Computed values

Lu2S3 (Pnma) | PET-OMAD-S+D3(BJ) (machine-learned potential) | formation energy per atom: -2.02 eV atom⁻¹
GaB4Sb3P2 (R3m, #160) | DFT-r2SCAN | formation energy per atom: 0.17 eV atom⁻¹
Ag4MnNiGe2S8 (Amm2) | PET-OMat-S (machine-learned potential) | formation energy per atom: -0.26 eV atom⁻¹
Mg3Hg2Se5 (I-4m2, #119) | DFT-r2SCAN | formation energy per atom: -0.97 eV atom⁻¹
PdAsSe (P213) | DFT-r2SCAN | formation energy per atom: -0.39 eV atom⁻¹
SrMg2Pd (Cmcm, #63) | DFT-r2SCAN | formation energy per atom: -0.45 eV atom⁻¹
BaSrW2O8 (I-4, #82) | DFT-r2SCAN | formation energy per atom: -2.87 eV atom⁻¹
Sn3ZnN2 (P63/mmc, #194) | DFT-r2SCAN | formation energy per atom: 0.43 eV atom⁻¹